{"formula": "Cu2Cr", "sg": "I4/mmm", "xc": "rev-vdW-DF2", "density of states N(E) averaged over approximately EF ± 0.4 eV [states/eV per atom]": 0.661, "maximum site-projected spin moment [μ_B]": 3.030}
{"formula": "Al3CuNiPtZr3", "sg": "P-6", "xc": "MACE-MPA-0 (machine-learned potential)", "second-order elastic constant C44 [GPa]": 76.94, "Poisson's ratio νH in the Hill approximation": 0.332, "isotropic aggregate VP [km s⁻¹]": 5.158, "shear sound speed (polycrystalline) [km s⁻¹]": 2.588, "Debye temperature derived from elastic moduli [K]": 337.0}